Formula & Symmetry & Case & Functional & Remark & Result \\
\hline
B-Nb2O5 & C2/c & C on O's site, on the 8f site with 2 Nb neighbours at a mean 1.94 Å & r²SCAN with HSE06 band edges & a charge may not be stable; the host's gap is unsure & transition level above valence band (+1/-2) 3.26 eV; transition level below conduction band (+1/-2) 0.80 eV \\
monoclinic InGaZnO4 & P2/m & indium–oxygen divacancy, In and O sites in an ordered cation arrangement, the In site with 6 O neighbours (mean distance 2.19 Å), the O site with 3 In + 1 Zn (mean distance 2.12 Å), net moment of 1 μB in charge state +2 and 2 μB in charge state +1, taking the metastable configuration of charge state +1 & HSE & one charge is never the lowest (negative U) & transition level above valence band (+2/+1) 3.01 eV; transition level below conduction band (+2/+1) 0.01 eV \\